* Sr5Sn2Bi in #140: r2SCAN energy above the convex hull 0.0 meV/atom, cohesive energy of the solid 3.10 eV atom⁻¹, mass density 4.86 g/cc, formation energy per atom including spin-orbit coupling -0.870 eV atom⁻¹
* Hf3MnIr2 in #65: r2SCAN energy above the convex hull 51 meV/atom
* Ba2PtAl in #160: r2SCAN+rVV10 energy above the convex hull 50 meV/atom, cohesive energy of the solid 4.21 eV atom⁻¹, D(EF) 0.73 per eV per atom, band value of the electronic specific heat coefficient 6.84 mJ/(mol K²), mass density 5.53 g/cc
* Cr6Rh5Ir in #71: r2SCAN energy above the convex hull 10 meV/atom